Simulation summary

- Si(111), with one H on each top Si atom, band of the rock of CH3 bonded to Si (the highest in wavenumber of 3 such; 3 modes per cell) at the reacting site after the step Si-H* + SiMe3(NMe2) → Si-SiMe3* + HNMe2, 1.2 nm² cell: r2SCAN+rVV10 (remark: not checked against measurements; this method's intensities are noisy on Si and Ge, and weak ones by twofold or more; the product may have lower forms) infrared band strength per cell for out-of-plane polarisation 76 km/mol
- OH-terminated α-cristobalite SiO2(101) with 4.9 single Si-OH groups per nm², band of the antisymmetric deformation of CH3 bonded to N (4 modes per cell) at the reacting site after the step O-H* + SiMe2(NMe2)2 → O-SiMe2(NMe2)* + HNMe2, simulation cell of 1.6 nm²: DFT-PBEsol (remark: not checked against measurements; the product may have lower forms; rough, from few k-points) absolute IR intensity A per cell (E ∥ surface, both directions summed) 56 km/mol
- β-Si3N4(0001) functionalized with NH2 at 6.0/nm² and NH at 6.0/nm², band of the umbrella of CH3 bonded to C (one mode per cell) at the reacting site after the step N-H* + Si(nPr)Cl3 → N-Si(nPr)Cl2* + HCl, simulation cell of 1.5 nm²: r2SCAN+rVV10 (remark: not checked against measurements; the product may have lower forms) infrared band strength per cell for out-of-plane polarisation 2.5 km/mol